Computed values

When Mn_{Si} in 4H-SiC (P6_3mc) (4H structure, k site of the Si sublattice, defect charge -1, 4 unpaired spins) is calculated with PBEsol (remark: its small supercell probably lowers the symmetry; rough, as its electronic state depends on the k-points; rough, as an atom is too loosely held to be harmonic; sensitive to a small gap between the defect's levels), the Mn–C stretching force constant for the 3 nearest C neighbors is 8.3 eV/Å² and the Mn–C stretching force constant for the 4th nearest C atom is 7.5 eV/Å².